Simulation summary

formula; symmetry; method; result
BaSrAg2Zn2; P-3m1; DFT-r2SCAN; "mean net atomic charge of Ba from Bader analysis 1.22 e; mean net atomic charge of Sr from Bader analysis 1.36 e; mean net atomic charge of Ag from Bader analysis -0.92 e; mean net atomic charge of Zn from Bader analysis -0.37 e"
Hf₉InAl₂; P4/mmm; DFT-r2SCAN; theoretical band-gap energy 0.00 eV
CaTaAs₂; R3̄m; DFT-r2SCAN; "mean net atomic charge of Ca from Bader analysis 1.38 e; mean net atomic charge of Ta from Bader analysis 1.50 e; mean net atomic charge of As from Bader analysis -1.44 e"
thallium selenide iodide (Tl₆SeI₄); P4/mnc; r2SCAN+rVV10 shifted to the HSE06 gap; "no(589 nm) 2.96; refractive index along the c axis at 589 nm 3.26"
CuAu; C2/m; DFT-r2SCAN; "3d-projected electron count per Cu site in the occupied bands 9.8; DOS-weighted average of E − EF over occupied Cu 3d states -2.57 eV; 5d-projected electron count per Au site in the occupied bands 9.7; DOS-weighted average of E − EF over occupied Au 5d states -4.79 eV"
Rb₃Sr₃IO₈; R3̄m; DFT-r2SCAN; electron band mass 0.53 mₑ
CaGeF₆; R3̄; DFT-r2SCAN; "band gap pressure coefficient -4.4 meV/GPa; theoretical volumetric deformation potential of the energy gap 0.04 eV; theoretical direct-gap volume deformation potential aV -1.26 eV; incompressibility K 8.8 GPa"
Y₄Cu₃In; R3̄m; DFT-r2SCAN; "dNN(Y–Cu) 2.90 Å; dNN(Y–In) 3.13 Å"
Ag₂(BF₄)F₂; Pmc2₁; DFT-r2SCAN; net magnetic moment μ 0.11 Bohr magnetons per atom
Ca₂Mg₃Pt₂; C2/m; DFT-r2SCAN; D(EF) 0.47 per eV per atom
Ba₂Ag₇Zn; P4̄m2; DFT-r2SCAN; E_f -0.16 eV/atom
Zr4NbC5; I4/mmm; DFT-r2SCAN; D(EF) 0.21 per eV per atom